With r2SCAN, we obtain for Sc6AuAs2Se3 [C2/m] an average volume of scandium atoms by Bader partitioning of 11.3 Å3, an average volume of gold atoms by Bader partitioning of 32.2 Å3, an average volume of arsenic atoms by Bader partitioning of 30.0 Å3 and an average volume of selenium atoms by Bader partitioning of 29.6 Å3.
With r2SCAN, we obtain for tetragonal CuMnZr2 [P4/mmm] a total magnetic moment per atom of 0.49 μ_B/atom.
With r2SCAN, we obtain for cubic Mg24Er5 [I-43m] an atomic volume of 24.1 Å³ per atom.
Calculations on monoclinic InLiP2Se6 [C2] with r2SCAN+rVV10 shifted to the HSE06 gap yield a RI (long-wavelength limit) of 2.65, an electronic dielectric constant of 7.04, a RI at 589 nm of 2.89, a long-wavelength Δn of 0.366, a birefringence value (Δn) at λ = 589 nm of 0.484 and an absorption threshold for vertical transitions at α = 1 μm⁻¹ of 2.76 eV.
With r2SCAN, we obtain for tetragonal LuBa2O4 [I4/mmm] a resistivity × MFP, worst axis of 44.1 ×10⁻¹⁶ Ω m² and a spin polarization of the current of -100 %.
Calculations on triclinic V3TeI4Br3 [P1] with r2SCAN+U+rVV10 yield an atomic volume of 30.9 Å³ per atom.
Calculations on monoclinic Pt2Sc2GeSi3 [Cm] with r2SCAN yield a free-carrier plasma frequency of 3.13 eV, a Fermi-surface rms average of vF of 5.01 ×10⁵ m/s, a ρλ of 26.9 ×10⁻¹⁶ Ω m², an ωp,min of 3.03 eV, a highest plasma frequency ωp in any direction of 3.26 eV and a ρ0λ along the best axis of 25.5 ×10⁻¹⁶ Ω m².
Calculations on orthorhombic UCuCa2S5 [Cmc2_1] with r2SCAN yield a separation of the two highest valence bands in the VBM spin channel of 0.00 eV.
With r2SCAN, we obtain for Ba2SrCa [P2/m] a number of electrons in occupied 5p states per Ba atom of 6.0 and a barycentre of the filled part of the Ba 5p band referenced to the Fermi energy of -14.62 eV.
Calculations on monoclinic C22H14Cl2O [Pc] with r2SCAN+rVV10 shifted to the HSE06 gap yield an absorption threshold for vertical transitions at α = 1 μm⁻¹ of 3.06 eV, a calculated offset of the absorption onset above the band gap of 0.41 eV, an absorption threshold for vertical transitions at α = 10 μm⁻¹ of 3.32 eV, a direct-transition absorption coefficient α(589 nm) of 0.00 per μm and an ideal solar cell efficiency η (thickness L = 0.5 μm, direct absorption) of 3.2 %.
Calculations on Y3Pt4Si2 [C2/m] with r2SCAN yield an intensity reflection coefficient at 450 nm of 41 %, an intensity reflection coefficient at 550 nm of 46 %, an intensity reflection coefficient at 633 nm of 55 % and an intensity reflection coefficient at 650 nm of 57 %.
With r2SCAN, we obtain for tetragonal Ni4TbAs2 [P4_2/mnm] an interband contribution to ε2 at 0.5 eV of 93, an interband contribution to ε2 at 0.75 eV of 54, an interband contribution to ε2 at 1 eV of 27, an interband contribution to ε2 at 1.25 eV of 24, an interband contribution to ε2 at 1.5 eV of 19 and an interband contribution to ε2 at 2 eV of 14.